## Li3LaSb2 [P-3m1]
revM06 results
calculated min. direct gap: 2.291 eV